DFT results

* OH/H-terminated AlN(10-10) (one OH on each top-layer Al, one H on each top-layer N), Si atom (in Cl3Si; bonded to 3 Cl, and to O of the surface) of reacted SiCl4 (split into Cl3Si (on O) and Cl (with no bond to the surface)), coverage = 1.08/nm2: PBEsol ΔSCF on r²SCAN+rVV10 geometries (remark: its lab check passed, but had no case like this; the surface is metastable, as it has a lower form; other products may be lower) Si 2p3/2 binding energy (referenced to the vacuum level of the adsorbate-free surface, calibrated to one measured line) 107.55 eV
* pristine CoSi2(111) terminated by a complete Si–Co–Si triple layer, surface Si atom (bonded to 3 Co and Si, and to O of the adsorbate; level with the adsorbate-free surface's top heavy atom) beside reacted H2O2 (split into OH (on Si) and OH (on Co and Si)), coverage = 0.91/nm2: PBEsol ΔSCF on r²SCAN+rVV10 geometries (remark: its lab check passed, but had no case like this; other products may be lower) binding energy E_b of the silicon 2p3/2 level with respect to the Fermi energy after calibration to one experimental line 99.76 eV, silicon 2p3/2 core-electron binding energy shift (ΔCEBE) from the same level in the substrate 0.18 eV
* bare Si0.5Ge0.5(100), with buckled dimers (p(2×2)), Si atom (in H2ISi; bonded to 2 H and I, and to Ge of the surface) of reacted SiH2I2 (split into H2ISi (on Ge and Si) and I (on Si)), coverage 0.82 per nm²: PBEsol ΔSCF on r²SCAN+rVV10 geometries (remark: its lab check passed, but had no case like this; one random arrangement of the alloy; other products may be lower; less sure, as electrons probably drifted into a level that the hole pulls down) Si 2p3/2 binding energy (referenced to the vacuum level of the adsorbate-free surface, calibrated to one measured line) 105.74 eV, silicon 2p3/2 core-electron binding energy shift (ΔCEBE) from the same level in the substrate 1.45 eV
* bare C54-TiSi2(001), surface Si atom (bonded to Si and 4 Ti, and to W of the adsorbate; 0.1 Å below the adsorbate-free surface's top heavy atom; one of 2 alike) beside reacted WF6 (split into F4W (on Si and Ti), F (on Si and Ti) and F (on Ti)), coverage 0.64 per nm²: RPBE ΔSCF on r²SCAN+rVV10 geometries (remark: its lab check passed, but had no case like this; the thin slab distorts; the surface is metastable, as it has a lower form; other products may be lower) binding energy E_b of the silicon 2p3/2 level with respect to the Fermi energy after calibration to one experimental line 99.05 eV, silicon 2p3/2 core-electron binding energy shift (ΔCEBE) from the same level in the substrate -0.03 eV
* bare Si(100), with buckled dimers (p(2×2)), surface Si atom (bonded to 3 Si, and to C of the adsorbate; 0.3 Å below the adsorbate-free surface's top heavy atom) beside intact adsorbed CoCp(CO)2, coverage 0.85 per nm²: PBEsol ΔSCF on r²SCAN+rVV10 geometries (remark: its lab check passed, but had no case like this; partly dissociated, with a bond stretched by over 18%) Si 2p3/2 binding energy (referenced to the vacuum level of the adsorbate-free surface, calibrated to one measured line) 104.50 eV, silicon 2p3/2 core-electron binding energy shift (ΔCEBE) from the same level in the substrate 0.16 eV
* Ru(0001) (clean surface), Si atom (bonded to 4 Cl) of intact adsorbed SiCl4, coverage = 0.99/nm2: r²SCAN ΔSCF on r²SCAN+rVV10 geometries (remark: its lab check passed, but had no case like this; at best metastable, as a reacted form is lower) binding energy E_b of the silicon 2p3/2 level with respect to the Fermi energy after calibration to one experimental line 103.34 eV
* Ir(111) (clean surface), Si atom (in C3H9Si; bonded to 3 C, and to Ir of the surface) of the adsorbed product of the step SiHMe3 → SiMe3* + H*, coverage = 0.98/nm2: PBEsol ΔSCF on r²SCAN+rVV10 geometries (remark: its lab check passed, but had no case like this; the product may have lower forms) binding energy E_b of the silicon 2p3/2 level with respect to the Fermi energy after calibration to one experimental line 98.89 eV
* beta-Si3N4 (0001) (clean surface), Si atom (in C3H8Si; bonded to 3 C, and to N of the surface) of reacted SiMe3Cl (split into C3H8Si (on N and Si), H (on N) and Cl (on Si)), coverage = 0.67/nm2: HSE06 ΔSCF on r²SCAN+rVV10 geometries (remark: its lab check passed, but had no case like this; the surface is metastable, as it has a lower form; other products may be lower) Si 2p3/2 binding energy (referenced to the vacuum level of the adsorbate-free surface, calibrated to one measured line) 106.13 eV, silicon 2p3/2 core-electron binding energy shift (ΔCEBE) from the same level in the substrate -0.68 eV
* surface-hydroxylated m-HfO2(-111) (2.3 OH_t and 2.3 OH_br per nm²), Si atom (bonded to 3 Cl and Si) of intact adsorbed Si2Cl6, coverage = 0.76/nm2: PBEsol ΔSCF on r²SCAN+rVV10 geometries (remark: its lab check passed, but had no case like this; partly dissociated, with a bond stretched by over 18%; at best metastable, as a reacted form is lower) Si 2p3/2 binding energy (referenced to the vacuum level of the adsorbate-free surface, calibrated to one measured line) 106.98 eV
* α-cristobalite SiO2(101) with 4.9 single silanols per nm², Si atom (in C6H15O3Si; bonded to 3 O, and to O of the surface) of the adsorbed product of the step O-H* + Si(OEt)4 → O-Si(OEt)3* + EtOH, coverage 0.61 per nm²: PBEsol ΔSCF on r²SCAN+rVV10 geometries (remark: its lab check passed, but had no case like this; the product may have lower forms) Si 2p3/2 binding energy (referenced to the vacuum level of the adsorbate-free surface, calibrated to one measured line) 108.08 eV, silicon 2p3/2 core-electron binding energy shift (ΔCEBE) from the same level in the substrate -0.32 eV
* bare NiSi(010), in the setting Pnma, whose b is the shortest axis, surface Si atom (bonded to 4 Ni and Si, and to Ni of the adsorbate; level with the adsorbate-free surface's top heavy atom) beside reacted Ni(CO)4 (split into C3NiO3 (on Ni and Si) and CO (on Ni)), coverage 0.89 per nm²: r²SCAN ΔSCF on r²SCAN+rVV10 geometries (remark: its lab check passed, but had no case like this; the thin slab distorts; the surface is metastable, as it has a lower form; other products may be lower) binding energy E_b of the silicon 2p3/2 level with respect to the Fermi energy after calibration to one experimental line 99.46 eV, silicon 2p3/2 core-electron binding energy shift (ΔCEBE) from the same level in the substrate -0.11 eV, Si 2p3/2 core-level shift excluding final-state screening, relative to the same line of the substrate 0.03 eV, core-hole screening contribution to the Si 2p3/2 BE shift relative to the substrate signal -0.14 eV
* bare m-ZrO2(-111) surface, Si atom (in H6NSi2; bonded to 3 H and N; one of 2 alike) of reacted trisilylamine (split into SiH3 (on O) and H6NSi2 (on Zr)), coverage = 0.75/nm2: r²SCAN ΔSCF on r²SCAN+rVV10 geometries (remark: its lab check passed, but had no case like this; other products may be lower) Si 2p3/2 binding energy (referenced to the vacuum level of the adsorbate-free surface, calibrated to one measured line) 105.80 eV
* Mo(110) (clean surface), Si atom (in C6H16NSi; bonded to 2 H and N, and to 3 Mo of the surface) of reacted SiH3(NiPr2) (split into C6H16NSi (on Mo) and H (on Mo)), coverage = 0.89/nm2: r²SCAN ΔSCF on r²SCAN+rVV10 geometries (remark: its lab check passed, but had no case like this; other products may be lower) binding energy E_b of the silicon 2p3/2 level with respect to the Fermi energy after calibration to one experimental line 99.93 eV
* gaseous trimethoxy(phenyl)silane (SiPh(OMe)3), Si atom (bonded to 3 O and C), isolated-molecule calculation: PBEsol ΔSCF on r²SCAN+rVV10 geometries silicon 2p3/2 ionisation energy referred to the vacuum level and calibrated against one measured line 107.02 eV, silicon 2p3/2 core-electron binding energy shift (ΔCEBE) from Si bonded to 4 H in gaseous SiH4 -0.08 eV
* pristine NiAl (110) facet, Si atom (in Br3Si; bonded to 3 Br, and to Ni of the surface) of reacted SiBr4 (split into Br3Si (on Al and Ni) and Br (on Al and Ni)), coverage = 1.08/nm2: PBEsol ΔSCF on r²SCAN+rVV10 geometries (remark: its lab check passed, but had no case like this; other products may be lower) binding energy E_b of the silicon 2p3/2 level with respect to the Fermi energy after calibration to one experimental line 101.32 eV
* bare (0001) surface of α-Al2O3, Si atom (bonded to 3 H and N, and to O of the surface) of intact adsorbed trisilylamine, coverage = 0.73/nm2: HSE06 ΔSCF on r²SCAN+rVV10 geometries (remark: its lab check passed, but had no case like this; at best metastable, as a reacted form is lower) Si 2p3/2 binding energy (referenced to the vacuum level of the adsorbate-free surface, calibrated to one measured line) 107.06 eV